Simulation summary

reaction of adsorbed Al(C2H5)3 with adsorbed Ti(CH3)Cl3 to give adsorbed Al(C2H5)3Cl and adsorbed Ti(CH3)Cl2 on Al-terminated γ-TiAl(110) | harmonic transition-state theory on r²SCAN+rVV10//rev-vdW-DF2 (remark: the same calculation in rev-vdW-DF2 missed its lab check on barriers; the energy of spin polarization is rev-vdW-DF2's; the saddle is only one stage's, and another may be higher; DFT didn't follow the whole path; the slab's lower magnetic state isn't used) | log10 of the site-normalized backward rate constant in s⁻¹ at unit coverages, 300 °C 10.4
NH3* + F* -> NH2* + HF* step on the Al-terminated Al3Ti(110) slab | harmonic transition-state theory on r²SCAN+rVV10//rev-vdW-DF2 (remark: the same calculation in rev-vdW-DF2 missed its lab check on barriers) | log10 of the site-normalized backward rate constant in s⁻¹ at unit coverages, 300 °C 7.3
dissociation of SiCl3N(C(CH3)(NCH(CH3)2))(CH(CH3)2)* into SiCl2N(C(CH3)(NCH(CH3)2))(CH(CH3)2)* and Cl* on the Si-terminated NiSi2(111) surface | harmonic transition-state theory on r²SCAN+rVV10//rev-vdW-DF2 (remark: the same calculation in rev-vdW-DF2 missed its lab check on barriers; the saddle is mainly another motion than the bond's breaking) | log10 of the site-normalized backward rate constant in s⁻¹ at unit coverages, 300 °C -5.5 | log10 of the reaction probability per incident gas molecule at 300 °C -9.8
decomposition of adsorbed Al(CH3)Br2 to adsorbed AlBr2 and adsorbed CH3 on the Mo(110) surface | harmonic transition-state theory on r²SCAN+rVV10//rev-vdW-DF2 (remark: the same calculation in rev-vdW-DF2 missed its lab check on barriers; a lower path, on which other bonds change too, may exist; only an estimate, as no saddle converged; a reactant or product has no intact minimum) | log10 of the site-normalized backward rate constant in s⁻¹ at unit coverages, 300 °C -11.6
reaction AlH2* + CuI* → AlH2I* + Cu* on Cu(111) | harmonic transition-state theory on r²SCAN+rVV10//rev-vdW-DF2 (remark: the same calculation in rev-vdW-DF2 missed its lab check on barriers; close to its periodic image, so may depend on the cell's size; a lower minimum than the products' lies just after the saddle) | log10 of the site-normalized backward rate constant in s⁻¹ at unit coverages, 300 °C 13.1
H-elimination step SiH2OCH(CH2N(CH3)2)(CH3)(ad) → SiHOCH(CH2N(CH3)2)(CH3)(ad) + H(ad) on Ni(111) | harmonic transition-state theory on rev-vdW-DF2 (remark: this method missed its lab check on barriers) | log10 of the site-normalized backward rate constant in s⁻¹ at unit coverages, 300 °C 9.5
dissociation of adsorbed SiClF3 into SiClF2* and F* on Si-terminated NbSi2(10-12) | harmonic transition-state theory on RPBE//rev-vdW-DF2 | log10 of the site-normalized backward rate constant in s⁻¹ at unit coverages, 300 °C 5.5 | log10 of the reaction probability per incident gas molecule at 300 °C -13.0
reaction AlH(hfac)* → AlH* + hfac* on Al-terminated θ-CuAl2(001), hfac: hexafluoroacetylacetonate | harmonic transition-state theory on optB88-vdW//rev-vdW-DF2 (remark: the same calculation in rev-vdW-DF2 missed its lab check on barriers; the surface itself rearranges; the barrier may be too low, as DFT didn't follow the whole path; DFT didn't follow the whole path) | log10 of the site-normalized backward rate constant in s⁻¹ at unit coverages, 300 °C 2.0
reaction cyclo[CH(SiI3)CHCHCHCH]* → cyclo[CH(SiI2)CHCHCHCH]* + I* on Si-terminated hexagonal MoSi2(10-11) | harmonic transition-state theory on r²SCAN+rVV10//rev-vdW-DF2 (remark: the same calculation in rev-vdW-DF2 missed its lab check on barriers; the surface itself rearranges) | log10 of the site-normalized backward rate constant in s⁻¹ at unit coverages, 300 °C -4.0
H2* → 2 H* on Ru(0001) | harmonic transition-state theory on optB88-vdW//rev-vdW-DF2 (remark: the same calculation in rev-vdW-DF2 missed its lab check on barriers; it probably has a faster way to split) | log10 of the site-normalized backward rate constant in s⁻¹ at unit coverages, 300 °C 7.9 | log10 of the reaction probability per incident gas molecule at 300 °C 0.0
*Al(C2H5)3Cl + *RuCl(CO)3 → *Al(C2H5)2Cl + *Ru(C2H5)Cl(CO)3 on Al-terminated RuAl(100) | harmonic transition-state theory on optB88-vdW//rev-vdW-DF2 (remark: the same calculation in rev-vdW-DF2 missed its lab check on barriers; the barrier may be too low, as DFT didn't follow the whole path; the barrier may be far too high, as the path may not begin at the reactant's lowest pose; an earlier saddle may be higher) | log10 of the site-normalized backward rate constant in s⁻¹ at unit coverages, 300 °C -1.8
SiH(CH3)3* → Si(CH3)3* + H* on Ir(111) | harmonic transition-state theory on RPBE//rev-vdW-DF2 (remark: the path may rise further; it probably has a faster way to split; only an estimate, as no saddle converged) | log10 of the site-normalized backward rate constant in s⁻¹ at unit coverages, 300 °C 3.3 | log10 of the reaction probability per incident gas molecule at 300 °C -6.8
Al(acac)I2* → Al(acac)I* + I* on the Al/Co-terminated CoAl(110) surface, acac: acetylacetonate | harmonic transition-state theory on rev-vdW-DF2 (remark: this method missed its lab check on barriers; a pose with a barely broken bond is lower; the barrier may be far too high, as the path may not begin at the reactant's lowest pose) | log10 of the site-normalized backward rate constant in s⁻¹ at unit coverages, 300 °C 2.9
the reaction cyclo[CH(SiCl)CHCHCHCH]* → (Cp)* + SiCl* on Si-terminated C54-TiSi2(111) | harmonic transition-state theory on RPBE//rev-vdW-DF2 (remark: the surface itself rearranges) | log10 of the site-normalized backward rate constant in s⁻¹ at unit coverages, 300 °C 7.9
the reaction Rh(EtCp)(cod)* → Rh(cyclo[CCH2CH2CHCHCH2CH2CH])(EtCp)* + H* on Rh(211), cod: 1,5-cyclooctadiene | harmonic transition-state theory on RPBE//rev-vdW-DF2 | log10 of the site-normalized backward rate constant in s⁻¹ at unit coverages, 300 °C -3.7 | log10 of the reaction probability per incident gas molecule at 300 °C -12.5
the reaction CNH2* → CNH* + H* on Al-terminated Al3Ta(110) | harmonic transition-state theory on RPBE//rev-vdW-DF2 (remark: a lower minimum than the products' lies just after the saddle) | log10 of the site-normalized backward rate constant in s⁻¹ at unit coverages, 300 °C 5.5